Within rev-vdW-DF2, O adsorbed on Co/Si-terminated CoSi(100) (most favorable site, 1.3 O atoms nm⁻²) is found to have a largest atomic displacement in the host lattice of 0.32 Å and an energy cost of distorting the host lattice of 0.33 eV.